First-principles data

| formula | space group | theory | total magnetic moment per atom [μB per atom] |
|---|---|---|---|
| CsBrO3 | R3m | r²SCAN+rVV10 | 0.00 |
| tetragonal HgNa2SnTe4 | #121 | r²SCAN+rVV10 | 0.00 |
| Co2Ge3Se3 | R-3 | r²SCAN+rVV10 | 0.00 |
| tetragonal B4Be4LaTh | #123 | DFT-r2SCAN | 0.00 |
| tetragonal Al2CuRe2 | #139 | r²SCAN+rVV10 | 0.00 |
| orthorhombic Ca2CdPd2 | #71 | DFT-r2SCAN | 0.00 |
| monoclinic BBeLi | #11 | DFT-r2SCAN | 0.00 |
| Li2Y3O5 | C2/m | DFT-PBEsol | 0.00 |